gaseous AsCl2(SMe), name: dichloro(methanethiolato)arsine; G0W0@ωB97X-D3(BJ)//ωB97X-D3(BJ); vertical ionization energy from occupied level 1 (counted from the HOMO, degenerate levels as one) 9.8 eV; vertical ionization energy from occupied level 2 (counted from the HOMO, degenerate levels as one) 10.2 eV; vertical ionization energy from occupied level 3 (counted from the HOMO, degenerate levels as one) 11.5 eV; vertical ionization energy from occupied level 4 (counted from the HOMO, degenerate levels as one) 11.9 eV; vertical ionization energy from occupied level 5 (counted from the HOMO, degenerate levels as one) 12.8 eV; vertical ionization energy from occupied level 6 (counted from the HOMO, degenerate levels as one) 14.2 eV
rutile tin dioxide (space group P4₂/mnm, tetragonal), Cd atom occupying a Sn lattice site, charge +1, spin 3/2, about C1 symmetry, nucleus: O with 2 Sn at 2.12 to 2.13 Å and 1 Cd at 2.31 Å, with the most spin, mean of 2 alike; r²SCAN on HSE06 geometries; ¹⁷O quadrupolar coupling constant CQ -8.83 MHz; local spin population from Voronoi analysis 0.649 electrons